Calculated properties

Calculations on InAgGeS4 in I-4 with r2SCAN+rVV10 and r2SCAN (remark: signs depend on the cell's orientation) yield a piezoelectric strain coefficient (d14) of -10.6 pC/N, a piezoelectric strain coefficient (d15) of -3.3 pC/N, a piezoelectric strain coefficient (d31) of 3.7 pC/N and a piezoelectric strain coefficient (d36) of -21.4 pC/N.

Calculations on Sr2Zn3P2O14Te2 in P2_1/c with r²SCAN (remark: has imaginary modes) yield a most imaginary phonon frequency of -66 cm-1, a highest phonon frequency of 1127 cm-1 and a highest longitudinal phonon frequency at gamma of 1127 cm-1.